Calculated properties

compound & symmetry & system & functional & remark & result \\
\hline
L21 Fe2NbAl & - & calculated at 300 K & DFT (r2SCAN) & - & lattice thermal conductivity κL 51 W/m·K; κL (isotopically pure) 56 W/m·K; κph with boundary scattering for 100 nm grains 28 W/m·K; lattice contribution to the thermal diffusivity 18 mm²/s; CV 2.85 MJ/(m³ K); anharmonic phonon linewidth as a percentage of phonon frequency (weighted by heat capacity) 0.19 \\
Ba3Rh2O9 & R-3c, #167 & calculated at 600 K & DFT (r2SCAN) & - & lattice thermal conductivity κL 1.3 W/m·K; κL (isotopically pure) 1.3 W/m·K; κph with boundary scattering for 100 nm grains 1.1 W/m·K; lattice contribution to the thermal diffusivity 0.46 mm²/s; CV 2.72 MJ/(m³ K); anharmonic phonon linewidth as a percentage of phonon frequency (weighted by heat capacity) 4.6 \\
La2Ag2O2TeSe & P4mm, #99 & calculated at 300 K & DFT (r2SCAN) & - & lattice thermal conductivity along the a axis 1.8 W/m·K; lattice thermal conductivity along the b axis 1.8 W/m·K; κL along c 0.58 W/m·K \\
CaBi2Se4 & R-3m, #166 & calculated at 600 K & r²SCAN+rVV10 & - & lattice thermal conductivity κL 1.2 W/m·K; κL (isotopically pure) 1.2 W/m·K; κph with boundary scattering for 100 nm grains 0.99 W/m·K; lattice contribution to the thermal diffusivity 0.84 mm²/s; CV 1.45 MJ/(m³ K); anharmonic phonon linewidth as a percentage of phonon frequency (weighted by heat capacity) 5.3 \\
LaHfNbO6 & P-31c, #163 & calculated at 600 K & DFT (r2SCAN) & - & lattice thermal conductivity along the a axis 2.2 W/m·K; lattice thermal conductivity along the b axis 2.2 W/m·K; κL along c 1.7 W/m·K \\
BaSm2PdO5 & P4/mbm, #127 & calculated at 600 K & DFT (r2SCAN) & - & lattice thermal conductivity κL 1.9 W/m·K; κL (isotopically pure) 1.9 W/m·K; κph with boundary scattering for 100 nm grains 1.7 W/m·K; lattice contribution to the thermal diffusivity 0.69 mm²/s; CV 2.71 MJ/(m³ K); anharmonic phonon linewidth as a percentage of phonon frequency (weighted by heat capacity) 6.3 \\
Zn3BeO4 & Pmn21, #31 & calculated at 600 K & DFT (r2SCAN) & - & lattice thermal conductivity κL 8.1 W/m·K; κL (isotopically pure) 8.3 W/m·K; κph with boundary scattering for 100 nm grains 5.2 W/m·K; lattice contribution to the thermal diffusivity 2.2 mm²/s; CV 3.67 MJ/(m³ K); anharmonic phonon linewidth as a percentage of phonon frequency (weighted by heat capacity) 2.3 \\
MgZnSi2As4 & I-4, #82 & calculated at 300 K & DFT (r2SCAN) & - & lattice thermal conductivity along the a axis 16 W/m·K; lattice thermal conductivity along the b axis 16 W/m·K; κL along c 16 W/m·K \\
Ca3Ga4O9 & Cmm2 & at 600 K & DFT (r2SCAN) & - & lattice thermal conductivity along the a axis 1.5 W/m·K; lattice thermal conductivity along the b axis 1.5 W/m·K; κL along c 1.4 W/m·K \\
NaSrFeF6 & P212121, #19 & calculated at 300 K & r²SCAN+U & - & lattice thermal conductivity κL 0.84 W/m·K; κL (isotopically pure) 0.84 W/m·K; κph with boundary scattering for 100 nm grains 0.81 W/m·K; lattice contribution to the thermal diffusivity 0.34 mm²/s; CV 2.49 MJ/(m³ K); anharmonic phonon linewidth as a percentage of phonon frequency (weighted by heat capacity) 7.7 \\
Lu5Y3O12 & I212121, #24 & calculated at 300 K & DFT (r2SCAN) & - & lattice thermal conductivity κL 11 W/m·K; κL (isotopically pure) 11 W/m·K; κph with boundary scattering for 100 nm grains 4.9 W/m·K; lattice contribution to the thermal diffusivity 4.6 mm²/s; CV 2.35 MJ/(m³ K); anharmonic phonon linewidth as a percentage of phonon frequency (weighted by heat capacity) 1.4 \\
russellite bismuth tungstate & - & calculated at 300 K & DFT (r2SCAN) & - & lattice thermal conductivity κL 2.0 W/m·K; κL (isotopically pure) 2.0 W/m·K; κph with boundary scattering for 100 nm grains 1.8 W/m·K; lattice contribution to the thermal diffusivity 0.84 mm²/s; CV 2.37 MJ/(m³ K); anharmonic phonon linewidth as a percentage of phonon frequency (weighted by heat capacity) 3.9 \\
ordered Mg0.5Zn0.5S & Pmc21, #26 & calculated at 600 K & DFT (r2SCAN) & - & lattice thermal conductivity along the a axis 7.3 W/m·K; lattice thermal conductivity along the b axis 5.5 W/m·K; κL along c 6.2 W/m·K \\
WMoSe3S & P3m1, #156 & calculated at 300 K & r²SCAN+rVV10 & - & lattice thermal conductivity κL 46 W/m·K; κL (isotopically pure) 52 W/m·K; κph with boundary scattering for 100 nm grains 17 W/m·K; lattice contribution to the thermal diffusivity 25 mm²/s; CV 1.87 MJ/(m³ K); anharmonic phonon linewidth as a percentage of phonon frequency (weighted by heat capacity) 0.24 \\
Ba3Y(BO3)3 & R-3, #148 & calculated at 300 K & DFT (r2SCAN) & - & lattice thermal conductivity along the a axis 1.6 W/m·K; lattice thermal conductivity along the b axis 1.6 W/m·K; κL along c 1.9 W/m·K \\
chromium(II) phosphate (Cr3(PO4)2) & P21/c, #14 & calculated at 300 K & r²SCAN+U & - & lattice thermal conductivity κL 6.3 W/m·K; κL (isotopically pure) 6.3 W/m·K; κph with boundary scattering for 100 nm grains 4.4 W/m·K; lattice contribution to the thermal diffusivity 2.7 mm²/s; CV 2.36 MJ/(m³ K); anharmonic phonon linewidth as a percentage of phonon frequency (weighted by heat capacity) 1.5 \\
Ge2SiAs3 & C2/m, #12 & calculated at 600 K & r²SCAN+rVV10 & - & lattice thermal conductivity along the a axis 2.7 W/m·K; lattice thermal conductivity along the b axis 16 W/m·K; κL along c 3.6 W/m·K \\
SrGaTaO5 & C2/c, #15 & calculated at 600 K & DFT (r2SCAN) & - & lattice thermal conductivity along the a axis 2.5 W/m·K; lattice thermal conductivity along the b axis 1.8 W/m·K; κL along c 2.4 W/m·K \\
EuMoO4F & P21/c, #14 & calculated at 300 K & DFT (r2SCAN) & - & lattice thermal conductivity along the a axis 2.3 W/m·K; lattice thermal conductivity along the b axis 1.9 W/m·K; κL along c 2.6 W/m·K \\
Ag2CdSiSe2S2 & Fmm2 & at 300 K & DFT (r2SCAN) & - & lattice thermal conductivity along the a axis 0.66 W/m·K; lattice thermal conductivity along the b axis 0.63 W/m·K; κL along c 0.45 W/m·K \\
AgZnTe2 & I-42d, #122 & calculated at 300 K & r²SCAN+rVV10 & metallic, and in good metals electrons carry most of the heat; the lattice part leaves out scattering by electrons, so may be too high & lattice thermal conductivity κL 2.0 W/m·K; κL (isotopically pure) 2.0 W/m·K; κph with boundary scattering for 100 nm grains 1.4 W/m·K; lattice contribution to the thermal diffusivity 1.4 mm²/s; CV 1.38 MJ/(m³ K); anharmonic phonon linewidth as a percentage of phonon frequency (weighted by heat capacity) 2.8 \\
Mg6HfS8 & Fm-3m & at 300 K & DFT (r2SCAN) & - & lattice thermal conductivity κL 3.5 W/m·K; κL (isotopically pure) 3.5 W/m·K; κph with boundary scattering for 100 nm grains 2.6 W/m·K; lattice contribution to the thermal diffusivity 1.7 mm²/s; CV 1.98 MJ/(m³ K); anharmonic phonon linewidth as a percentage of phonon frequency (weighted by heat capacity) 2.2 \\
CaGeF & R-3m & at 300 K & DFT (r2SCAN) & - & lattice thermal conductivity κL 4.0 W/m·K; κL (isotopically pure) 4.1 W/m·K; κph with boundary scattering for 100 nm grains 2.9 W/m·K; lattice contribution to the thermal diffusivity 1.9 mm²/s; CV 2.08 MJ/(m³ K); anharmonic phonon linewidth as a percentage of phonon frequency (weighted by heat capacity) 3.1 \\
La2ScCrS6 & P21/c & at 300 K & DFT (r2SCAN) & - & lattice thermal conductivity κL 2.8 W/m·K; κL (isotopically pure) 2.8 W/m·K; κph with boundary scattering for 100 nm grains 1.9 W/m·K; lattice contribution to the thermal diffusivity 1.6 mm²/s; CV 1.75 MJ/(m³ K); anharmonic phonon linewidth as a percentage of phonon frequency (weighted by heat capacity) 1.9 \\